First-principles data

r2SCAN+rVV10 predicts that the reaction CoCp(CO)2 → Co(C5H5)(CO)* + CO (neutral ligand's displacement) on β-Si3N4(0001), surface coverage 6.0 NH2 nm⁻² and 6.0 NH nm⁻² (1.50 nm² cell) has a length of the new Co-N bond in the product of 1.99 Å.